Within r²SCAN, aluminum replacing indium in chalcopyrite copper indium telluride (1 of 8 replaced) is found to have a substitution energy E_sub of -0.2 eV.
Within DD-PBE0, Cs2AgNbS4 (space group #2) is found to have a calculated largest eigenvalue gap in the neighborhood of the Fermi level of 4.035 eV and a calculated highest occupied to lowest unoccupied eigenvalue gap of 4.035 eV.
the (0 1 0) Sr5Ca surface (space group #59) (18.7 Å slab) was studied in HSE, where its calculated band gap E_g equals 0.0 eV.
the (0001) Au2Cu3 surface (space group #166) (7.1 Å slab) was studied in r²SCAN (remark: doubtful), where its mean density of states in a window of roughly ±0.2 eV centred on E_F equals 0.206 states/eV per atom.
the (0 0 1) TiMnSb surface (space group #129) (12.1 Å slab) was studied in WC (remark: doubtful: it includes the strain energy of another functional's geometry), where its surface energy equals 0.7 J/m2.
Within HSEsol, the (1 0 0) W2IrRh surface (space group #139) (9.7 Å slab) is found to have a calculated band gap E_g of 0.0 eV.
Within r²SCAN, NiCo3B2 (space group #42) is found to have a magnetic moment per atom of 0.7 μ_B/atom.
Antimony replacing tin in GeSiCSn (space group #26) (1 of 8 replaced) was studied in HISS, where its mean density of states in a window of roughly ±0.4 eV centred on E_F equals 0.093 states/eV per atom.
Within r2SCAN-L, W2VSnS8 (space group #44) is found to have a mean density of states in a window of roughly ±0.4 eV centred on E_F of 0.228 states/eV per atom, a near-E_F spin polarization of 35.60 % and a largest single-site spin moment (m_max) of 1.180 μ_B.
Within GGA-PBEsol, K2RuCl4Br2 (space group #139) (remark: without LO-TO splitting) is found to have a highest-frequency Γ mode without LO–TO splitting of 331 cm^-1.
ScTiCo2 (space group #123) was studied in GGA-PBEsol, where its mean atomic volume equals 14 Å3/atom.
Within GGA-PBEsol, MgNbRuAl (space group #216) (remark: without LO-TO splitting) is found to have a highest-frequency Γ mode without LO–TO splitting of 365 cm^-1.
the (0 1 0) KHfO3 surface (space group #15) (11.4 Å slab) was studied in r²SCAN, where its surface energy equals 1.4 J/m2.
Within LDA, a (100) film of SnTe5 (about 11 Å thick, with S for the outermost Te) is found to have a WF of 5.9 eV.
A neutral lithium-site vacancy (site 2 of 2) in Rb2Li2ZrTe4 (space group #5) (36-site supercell, all Δμ = 0 relative to the elemental phases) was studied in PET-OMat-S (machine-learned potential), where its defect formation energy equals 2.1 eV.
Within HSE, a neutral Au-on-Ca antisite in CaAu2GaGe (space group P4/nmm) (30-atom cell) is found to have a mean density of states in a window of roughly ±0.4 eV centred on E_F of 0.350 states/eV per atom.